Computed values

Crystal, Symmetry, Case, Functional, Remark, Result, lab value
V5Cr6MoGe4, C2, -, MACE-MPA-0 (machine-learned potential), -, enthalpy of mixing ΔH_mix from the R32 end members Cr3Mo3Ge2 and V3Cr3Ge2 -2.398 meV/atom, -
CsK2Au2, Cmc21, "(100) surface, 7.7 Å film", hybrid DFT (HSE06), -, E_vac − EF 1.9 eV, -
AlCoRhRu, "P3m1, #156", "(11-20) surface plane, slab thickness = 6.8 Å", hybrid DFT (HSE06), -, density of states within about 0.2 eV of the Fermi energy 0.342 states/eV per atom; DOS spin polarization near EF 5.48 %; maximum atom-resolved spin moment 2.348 μ_B, -
MgS2C2O6F6, "R-3, #148", -, SevenNet-l3i5+D3(BJ) (machine-learned potential), without LO-TO splitting, highest-frequency Γ mode without LO–TO splitting 1182 1/cm, -
Ti4Mg2CN, "P-3m1, #164", "(11-20) surface plane, slab thickness = 7.6 Å", DFT (r2SCAN), -, mean distance to the closest neighbouring atom 2.270 Å; slab thickness d between the centres of the outermost atoms 6.171 Å; shortest nearest-neighbor distance 1.918 Å, -
ZnCd4SeTe4, "I-4m2, #119", -, PBEsol+U, -, average electron effective mass 0.05 m_e, -
Al2O3, Cm, -, DFT (r2SCAN), -, theoretical maximum bandgap in the neighbourhood of the Fermi energy 4.963 eV; theoretical occupied-unoccupied gap 4.963 eV, Al2O3 (phase not stated): band gap = 9.2 eV
Mo2S2SeTe, -, "As-for-S substitution (site 2 of 2) in a sheet, x_As = 25%", mTASK, doubtful, E_vac − EF 5.0 eV, -
Zn2Ni6N, -, "thin film exposing the (111) face, ≈12-Å-thick layer, indices in the ordered crystal's lattice basis", hybrid DFT (HSE06), -, theoretical band-gap energy 0.0 eV, -
NiRuY2, "P4/mmm, #123", "Ca-for-Y substitution, substitution level 1/16", DFT (r2SCAN), -, density of states within about 0.4 eV of the Fermi energy 0.433 states/eV per atom, -
PtSnTiS6, "Cm, #8", "neutral S vacancy defect (next to 2 Pt and 1 Ti), 27-atom simulation cell", r2SCAN+rVV10, -, mean radial displacement of the defect's first coordination shell (positive outward) 0.146 Å; greatest distance moved by any host atom 0.429 Å, -
In6P5As, "C2, #5", "(100) surface plane, slab thickness = 12.5 Å", hybrid DFT (HSE06), -, surface energy σ 0.7 J/m², -